GeAsSe (#36) | r2SCAN+D4 | calculated VBM–CBM gap: 1.20 eV
Cd$_3$MnS$_4$ (#156) | r2SCAN+rVV10 | calculated smallest direct band-gap energy E$_g$,dir: 1.63 eV
LiPdZn2 (Fm-3m) | r²SCAN | line resistivity at 8 nm linewidth and 300 K (square cross-section, r2SCAN): 17.0 μΩ-cm
ZnGa$_2$P$_4$ (#4), temperature: 300, bands: hse06, carriers: holes, doping: 19 | perturbation theory (r2SCAN) | electronic relative permittivity ε$_{el}$ provided to AMSET: 9.4